Calculated properties

Crystal, Space group, System, Functional, Remark, Result, experimental value
Y6NbO12, R-3, -, r²SCAN, -, formation energy -3.62 eV atom⁻¹, -
Ag2Ga2SeSTe2, C2, +1% biaxial strain in the (001) plane, MACE-MPA-0 (machine-learned potential), -, lowest zone-centre optic mode frequency (negative when imaginary) 25.35 cm⁻¹, -
Ta4VC2N3, P3m1, -, rSCAN, -, cell volume per atom 10.6 Å³/atom, -
ordered Hf0.75Ti0.25RhP, "P-43m, no. 215", -, PET-OMat-S (machine-learned potential), without LO-TO splitting, highest optical phonon frequency at Γ 315 cm⁻¹, -
GaBr2I, "P63/mmc, no. 194", -, WC, -, cell volume per atom 39.3 Å³/atom, -
AgZnSrBa, "F-43m, no. 216", -, WC, without LO-TO splitting, highest optical phonon frequency at Γ 117 cm⁻¹, -
Rb2Mg2PBi, "P4mm, no. 99", at the lattice parameters of K2Mg2PBi, B3PW91, -, calculated energy gap 1.94 eV, -
In7P5Sb2, R3m, -, HISS, -, cell volume per atom 27.6 Å³/atom, -
ZnAu2Cl4, "I-4, no. 82", -, r²SCAN, doubtful, average high-frequency dielectric constant 4.090; mean long-wavelength refractive index 2.022, -
SnHfGe2O8, "I-4, no. 82", -, r²SCAN, -, cell volume per atom 10.3 Å³/atom, -
MgBeZn4S6, P3m1, -, PBEsol+U, -, hole effective mass mh* harmonically averaged over directions 0.587 m_0, -
Pt3Mg3Ge, "R-3m, no. 166", at the lattice parameters of Mg3Rh3Ge, optB86b-vdW, -, DOS within ~0.2 eV of EF 0.391 states/eV per atom, -
zirconium tetrachloride, "I-42m, no. 121", -, HSE06+D3, -, lattice parameter a 5.646 angstrom; cell length c 11.00 angstrom; crystallographic density Dx 2.208 g/cm^3; average nearest-neighbour interatomic distance 2.317 angstrom; shortest Cl–neighbor distance in the first coordination shell 2.317 angstrom; longest Cl–neighbour distance in the first coordination sphere 2.317 angstrom, "ZrCl4 (monoclinic, P2/c): density 2.803 g/cm³ (288 K)"
ordered Mg0.5Zn0.5BeSeS, "P2, no. 3", -, PET-OMat-S (machine-learned potential), -, transverse wave speed cT in a polycrystalline solid 3.101 km/s; Debye temperature (elastic) 382.9 K, -
AlGaS2Se, "Cm, no. 8", uniaxially strained by -1.2% along [010], r²SCAN, -, cell volume per atom 22.9 Å³/atom, -
Ni3PtO6, "R3, no. 146", -, GGA-PBEsol, -, highest spin moment of any atom 1.243 Bohr magnetons, -
Sn2CdPbSe4, "P2/m, no. 10", -, PET-MAD-S 1.6 (machine-learned potential), -, cell volume per atom 26.8 Å³/atom, -
Pt3NiCo2Fe2, "Fmmm, no. 69", -, GGA-PBEsol, -, average bond length from Pt to its 12 closest atoms 2.614 angstrom, -
AuAgIn2Ba2Se2Te4, "Amm2, no. 38", -, PET-OMAD-S (machine-learned potential), -, formation energy -0.73 eV atom⁻¹, -
LuLiC2O6, "R-3, no. 148", -, HSE06+BSE, doubtful, binding energy E_bind of the lowest momentum-direct exciton 2.581 eV; energy of the lowest optically active exciton 5.351 eV; BSE refractive index at 589 nm 1.819, -
BiNb3Ta2, "Amm2, no. 38", -, HSE, -, calculated energy gap 0.00 eV, -
ordered Sr2OI1.5Br0.5, "Cm, no. 8", -, r2SCAN+D3(BJ), -, average high-frequency dielectric constant 3.536; mean long-wavelength refractive index 1.880, -
Ge2TiF8, "C2/m, no. 12", -, rVV10, -, lowest zone-centre optic mode frequency (negative when imaginary) 43.88 cm⁻¹, -
IrCsSe2, "P63/mmc, no. 194", -, SOGGA11, -, bulk modulus B0 42 GPa, -
ordered Hf0.5Zr0.5N, "P63/mmc, no. 194", -, PBEsol+SOC, doubtful: it includes the strain energy of another functional's geometry, formation energy -2.00 eV atom⁻¹, -
TaLa2LiS4O2, "P1, no. 1", -, r2SCAN+D3(BJ)-ATM, -, hole effective mass mh* harmonically averaged over directions 0.818 m_0, -
MgIn2Se4, P-42m, -, PBEsol+D3(BJ), -, formation energy -0.68 eV atom⁻¹, -
Zn2Co2Ge, "P-3m1, no. 164", uniaxially strained by -2.4% along [11-20], HSE, -, calculated energy gap 0.00 eV, -
Pt2B, "Pnnm, no. 58", -, DFT-LDA, -, formation energy -0.24 eV atom⁻¹, -
ordered CuSn0.5Si0.5S2, "I-42m, no. 121", -, HISS, -, me* 0.54 m_0, -
MoRu4Nb, "P-6m2, no. 187", -, GGA-PBEsol, -, electrical resistivity at 300 K 15.5 μΩ·cm, -
AlScPAs, "Cc, no. 9", -, GGA-PBEsol, -, hole effective mass mh* harmonically averaged over directions 1.236 m_0; Voigt–Reuss–Hill shear modulus 10.14 GPa; Hill-averaged Young's modulus 28.66 GPa; polycrystalline Poisson's ratio ν (Hill average) 0.413; polycrystalline P-wave velocity 4.710 km/s, -